DFT results

With r2SCAN+U with the gap of HSE06, with independent particles, we obtain for Cu2V2O7 (space group Fdd2) an imaginary refractive index k of the film at 365 nm of 0.09 and a 365 nm refractive index (RI) of the film of 2.55.

With an optimally tuned hybrid (PBE-based), we obtain for ordered Mg0.25Zn0.75SiP2 (space group P-4) an optimally tuned α_SR of 25.4 % and a mean-square spread of the Wannier orbital chosen for optimal tuning of 2.77 Å².

Calculations on strontium amide (Sr(NH2)2) (space group P2_1/c) with DD-RSH-CAM with spin-orbit coupling yield a calculated lowest direct band-to-band transition energy minus band gap in DD-RSH-CAM of 0.15 eV.

With r2SCAN, we obtain for BaSnIr2O6 (barium tin iridium oxide) (space group C2/m) a shear modulus of elasticity of 44 GPa and a tensile modulus of 114 GPa.

Calculations on dibismuth tritelluride (Bi2Te3) (space group Immm) with HSE06+D3 yield a calculated E_g^dir of 0.17 eV, a mass density of 7.98 g/cm3 and a ΔE vs. competing phases of 120 meV atom⁻¹. Measurements on Bi2Te3 (R-3m) find a smallest direct gap of 0.18 eV. Measurements on Bi2Te3 (trigonal, R-3m) find a density of 7.86 g/cm³.

With r2SCAN, we obtain for CuBe3GaO5 (copper beryllium gallium oxide) (space group P3m1) a magnetic moment of 0.0 μ_B/atom.

Calculations on the (001) surface plane of hafnium digermanide (HfGe2) (space group Fddd) with r2SCAN yield a vacuum work function of 3.6 eV.

Calculations on ordered SrZr0.5Ti0.5B2O6 (space group P-1) with r2SCAN yield a ΔE_f of -3.1 eV per atom.